First-principles data

r²SCAN gives Mg3Pd2Au4Zn3 [Imm2] a volume of 15.8 Å³ per atom.
GGA-PBEsol gives a (001)-oriented Sn3Se4 surface [C2/m] (12.4 Å film) a surface energy of 0.48 J/m².
r²SCAN gives a neutral vacancy on the N sublattice (site 6 of 6) in Sc3GaAl2N6 [Pm] (24-atom cell) a mean outward shift of the defect site's first shell of neighbours of 0.024 Å and a largest shift of a host atom of 0.133 Å.
r²SCAN gives a neutral S vacancy (site 3 of 3) in BaCu2GeS3Se [P1] (32-atom cell, from the pure elements) a formation energy of 1.82 eV.
HSE predicts that a neutral Au vacancy in LaAuGa5 [P4/mmm] (28-atom cell) has a density of states within about 0.4 eV of the Fermi level of 0.341 states/eV per atom.
GGA-PBEsol predicts that a (10-10)-oriented BaCoO2 surface [P3121] (6.6 Å film) has a net magnetic moment of 0.75 μB per atom.
LDA predicts that Pb incorporated on the Sn sublattice (site 2 of 3) in Ca2RhIr3Sn4 [C222] (1 in 12) (remark: doubtful: it includes the strain energy of another functional's geometry) has a substitution energy of 1.12 eV.
revTPSS predicts that I incorporated on the Te sublattice in HgZnSTe [P63mc] (1 in 8) (remark: doubtful: it includes the strain energy of another functional's geometry) has a substitution energy of 0.26 eV.
AM05 gives a neutral Sn-on-Cd antisite in CdSnGe2O7 [Imma] (44-atom cell, from the pure elements) (remark: doubtful: it includes the strain energy of another functional's geometry) a formation energy of 1.14 eV.
r²SCAN gives Ga incorporated on the Zn sublattice in SrIrZnO5 [C2/c] (1 in 4) a lattice constant a of 6.712 Å, a lattice constant b of 9.327 Å, a lattice constant c of 7.293 Å, a mean distance from the doped site to its 4 nearest neighbours of 1.848 Å and a change in volume per atom of -0.308 %.
r2SCAN+D3(BJ) gives W2V2S5Se3 [P3m1] a lattice constant a of 3.220 Å and a lattice constant c of 24.95 Å.
HSE predicts that neutral Ir on the In site in IrZnIn2 [P63/mmc] (32-atom cell, from the pure elements) (remark: doubtful: it includes the strain energy of another functional's geometry) has a formation energy of 0.50 eV.
HSE12s predicts that a (110)-oriented CaLaCuGa surface [F-43m] (5.1 Å film) (remark: doubtful: it includes the strain energy of another functional's geometry) has a surface energy of 0.78 J/m².
GGA-PBEsol gives a (11-20)-oriented BaSrPt2Ga2 surface [P-3m1] (6.5 Å film) a surface energy of 0.94 J/m².
WC predicts that a (11-20)-oriented Y2SSeH2 surface [P-3m1] (7.5 Å film) has a calculated smallest direct gap of 1.952 eV.
r²SCAN predicts that a (11-20)-oriented Zr2TaC2N surface [P3m1] (8.1 Å film) has a density of states within about 0.2 eV of the Fermi level of 0.356 states/eV per atom.
vdW-DF2 gives a neutral vacancy on the Ag sublattice in SrAgAl6 [P4/mmm] (32-atom cell, from the pure elements) (remark: doubtful: it includes the strain energy of another functional's geometry) a formation energy of 0.32 eV.
PBEsol+DMFT gives Co2Ni2Cu3 [R-3m] a largest lasting moment of a d shell in the paramagnet of 0.975 μB, a largest instantaneous moment of a d shell of 1.651 μB and a mass enhancement of the quasiparticles of 2.437.
HISS predicts that Nb4Cr3 [P6/mmm] has a density of states within about 0.4 eV of the Fermi level of 0.572 states/eV per atom.
HSE gives a (11-20)-oriented BaPdP surface [P-6m2] (10.4 Å film) a calculated band gap of 0.00 eV.
GGA-PBEsol predicts that Mg incorporated on the Ni sublattice in ilmenite NiTiO3 (1 in 8) (remark: not the ground state) has a substitution energy of -4.56 eV.
GGA-PBEsol gives a (100)-oriented MgSc2Pt2 surface [P4/mbm] (14.9 Å film) (remark: doubtful) a density of states within about 0.2 eV of the Fermi level of 0.832 states/eV per atom.
MACE-MPA-0 (machine-learned potential) gives a neutral vacancy on the Si sublattice (4-fold site) in Y2Ni4AlSi3 [P-4m2] (30-atom cell, from the pure elements) a formation energy of 2.99 eV.
GGA-PBEsol gives a (100)-oriented La5NiTe2 surface [Pbam] (8.1 Å film) a density of states within about 0.2 eV of the Fermi level of 1.409 states/eV per atom.